First-principles data

GaAs, Au on the Ga site, charge 0, spin 1, about C3v symmetry, nucleus: As with 3 Ga at 2.42 to 2.43 Å and 1 Au at 2.47 Å, 2.47 Å from the atom with the most spin by DD-PBE0 on HSE06 geometries (remark: the ground state is unsure; sensitive to the k-mesh; rough, as it's sensitive to the k-mesh) -> eQV_zz/h at the ⁷⁵As nucleus -52.3 MHz